bare Cu(111), inhibitor layer of hexamethyldisilazane (bound by SiMe3(NHSiMe3) → Si2C6H18N* + ½ H2), 1.48 nm² cell by RPBE//r²SCAN+rVV10 (remark: r2SCAN+rVV10 missed its lab check on layers' densities and losses; the full layer is unfavourable at 200 °C and 100 Pa; this layer may not form) -> reaction energy per added molecule (from 2 to 2.7 per nm²) 1.54 eV, reaction energy per added molecule (from 2.7 to 3.4 per nm²) 6.80 eV
α-cristobalite SiO2(101) with 4.9 single silanols per nm², reaction O-SiH3* + N2O → O-SiH2(OH)* + N2 (oxidant's insertion; following O-H* + SiH3(NiPr2) → O-SiH3* + HNiPr2; the grafted Si is bonded to one O of the surface), 1.63 nm² cell by HSE06-D3(BJ)//r²SCAN+rVV10 (remark: not checked against measurements) -> adsorption energy before reaction (negative if bound) -0.28 eV, reaction energy (from the separated reactants to the separated products) -4.15 eV, reaction energy (from the separated reactants to the separated products, at the best site found) -4.40 eV, reaction energy (from the separated reactants to the adsorbed products, before desorption) -4.32 eV, desorption energy of the gaseous product 0.17 eV
wurtzite GaN co-doped with Mg (25% of cation sites) and Ge (25% of cation sites), stress-free, one quasi-random Ga24Mg12Ge12N48 cell, single domain by HSE06 (remark: not checked against measurements) -> piezoelectric constant e33 0.93 C/m², piezoelectric constant e31 -0.42 C/m², piezoelectric constant e15 -0.28 C/m², piezoelectric constant e31,f of a clamped film -0.68 C/m²
amorphous Ta2O5, reaction Ta-O + H2O → Ta-OH + H-O of one molecule with one Ta-O bond, at one 2.07 Å bond picked as typical, with the attacked Ta bonded to 6 O, and the leaving O to 3 Ta at angles of 106° and 106° to the bond by r²SCAN+rVV10 (remark: a learned potential made the glass; the attacked bond doesn't fully break) -> calculated gap of the cell at Γ (at the transition state) 3.59 eV, calculated gap of the cell at Γ (in the product) 3.68 eV
amorphous oxide with a metal composition of In:Ga:Zn = 1:3:6, Zn atom (neighbours O at 1.96, 2.04, 2.12 and 2.19 Å; H at 1.70 Å; nearest metal Zn at 2.86 Å; 1.7 Å from the defect) at interstitial H (charge 0; as H on metal; nearest metals Zn at 1.7 Å, Zn at 1.7 Å, Zn at 2.6 Å, Zn at 3.3 Å and Ga at 3.4 Å) by LAK on r²SCAN geometries (remark: a learned potential made the glass; the structure isn't a minimum in HSE06; this form is never the stable one in HSE06) -> net s spin on the atom (in its PAW sphere) 0.008 electrons, net p spin on the atom (in its PAW sphere) 0.011 electrons, net d spin on the atom (in its PAW sphere) 0.023 electrons
HfO2:(Ga,Ta) in the polar Pca2₁ phase, on 12.5% and 12.5% of cation sites respectively, stress-free, one quasi-random Hf24Ga4Ta4O64 cell by HSE06 on r²SCAN+rVV10 geometries (remark: not checked against measurements) -> calculated band gap (counting any defect levels) 5.23 eV
reaction H2* → 2 H* on Si-terminated CoSi2(111) precovered with 16.1 Si per nm², 1.12 nm² cell by rev-vdW-DF2 (remark: this method missed its lab check on clean surfaces' barriers; the clean surface was searched harder than the layer; the clean surface's value is doubtful; it binds differently on the clean surface) -> energy of the transition state less that on the clean surface, both relative to the gas 0.20 eV
beta-Ga2O3 (C2/m), As on Ga's site, octahedral Ga site, charge +2 by r²SCAN -> distance from As to O (the 5th to 6th nearest O) 1.91 Å, stretching force constant between As and O (the 5th to 6th nearest O) 3.2 eV/Å²
NH2/NH-terminated a-Si3N4 (4.3 NH2 nm⁻², 4.3 NH nm⁻²), surface Si atom (bonded to 3 N, and to O of the adsorbate; 2.3 Å below the adsorbate-free surface's top heavy atom) beside reacted O2 (split into O (on N) and O (on Si)), coverage 0.86 per nm² by r²SCAN ΔSCF on r²SCAN+rVV10 geometries (remark: its lab check passed, but had no case like this; one small patch, and a learned potential made the glass; the surface is metastable, as it has a lower form; other products may be lower) -> core-level Si 2p3/2 binding energy (from the vacuum level of the adsorbate-free surface, calibrated to one measured line) 105.12 eV, core-level Si 2p3/2 binding-energy shift (relative to the substrate's own line) -0.11 eV, initial-state part of the Si 2p3/2 shift (relative to the substrate's own line) -0.26 eV, final-state (screening) part of the Si 2p3/2 shift (relative to the substrate's own line) 0.15 eV
elementary step cyclo[CH(SiCl)CHCHCHCH]* → C5H5* + SiCl* on TiSi(210) (Si termination, cell axes b < c < a) by harmonic transition-state theory on r²SCAN+rVV10//rev-vdW-DF2 (remark: the same calculation in rev-vdW-DF2 missed its lab check on barriers; the saddle has no imaginary mode on a rigid slab) -> log10 of the forward rate constant in s⁻¹ (200 °C) 6.7, log10 of the forward rate constant in s⁻¹ (300 °C) 7.6, log10 of the forward rate constant in s⁻¹ (400 °C) 8.2, log10 of the backward rate constant in s⁻¹ (300 °C, per site at unit coverages) 7.2
gas-phase dissociative electron attachment e⁻ + AlHEt → AlEt + H⁻ by ωB97M-V//ωB97X-D3(BJ) (remark: not checked against measurements) -> thermochemical threshold energy at 0 K 1.12 eV
amorphous In-Ga-Zn oxide (In:Ga:Zn = 1:1:2), Ga atom (bonded to 4 O; 2.93 Å from the defect) at an O vacancy (charge 0; the missing O was bonded to 1 In, 1 Ga and 2 Zn; nearest metals Zn at 1.6 Å, Zn at 1.7 Å, In at 2.1 Å, Ga at 2.9 Å and Ga at 3.7 Å) by r²SCAN (remark: such values missed their lab check; a learned potential made the glass; includes a lasting rearrangement of the glass) -> quadrupole coupling C_Q of ⁷¹Ga 32.0 MHz, field-gradient asymmetry η 0.27